[RPBE//r2SCAN+rVV10] α-cristobalite SiO2(101) surface with a coverage of 4.9 F/nm², etch step (*O)3SiF + H(g) → (*O)2SiHF + *O• (H• breaking the Si-O back bond, from the Si side), 1.63 nm² cell (remark: r2SCAN+rVV10 missed its lab check on barriers; a lower path may exist; semilocal DFT tends to lower or remove radicals' barriers; the saddle may be that of another motion): activation barrier (from the adsorbed state) = 1.57 eV, transition-state energy (relative to the separated reactants) = 1.64 eV, reverse barrier = 0.03 eV, overall barrier (largest rise from any state to a later one) = 1.64 eV
[rev-vdW-DF2//r2SCAN+rVV10] otherwise H-covered Si(001)-2×1, strained by −3.0% in its plane, reaction Cl* + H* → HCl(g) (recombinative desorption) at neighbouring atoms of two dimers in one row (Si-Cl and Si-H), 2.22 nm² cell (remark: r2SCAN+rVV10 missed its lab check on barriers; a state with two lone dangling bonds may have a lower, spin-polarized form; the saddle may be that of another motion): activation barrier = 2.79 eV, reverse barrier (from the adsorbed products) = 0.01 eV, overall barrier (largest rise from any state to a later one, desorption included) = 3.14 eV